First-principles data

[r2SCAN+rVV10] clean Ag(111) surface, etch step CHF3(g) → CHF2 (on 1 Ag) + F (on 3 Ag) (CHF3 breaking its C-F bond), 1.15 nm² cell: interatomic F-C distance in the activated complex (bond cleaved by the reaction) = 2.16 Å, minimum possible magnitude of the TS imaginary frequency = 286 cm^-1
[r2SCAN+rVV10] bare α-Al2O3(1-102), etch step CH2F2(g) → CH2F (on 1 Al and 1 O) + F (on 1 Al) (CH2F2 breaking its C-F bond), 1.22 nm² cell: fluorine–carbon separation in the transition state for the bond that breaks = 2.04 Å, lower bound on the magnitude of the TS imaginary frequency = 257 cm^-1
[r2SCAN+rVV10] (111) face of Cu2O with no preadsorbed species, etch step CF4(g) → CF3 (near the surface, with no covalent bond to it) + F (on 1 Cu), with the surface's Cu-Cu and Cu-Cu formed (CF4 breaking its C-F bond), 1.24 nm² cell (remark: the surface is metastable, as it has a lower form): fluorine–carbon separation in the transition state for the bond that breaks = 2.19 Å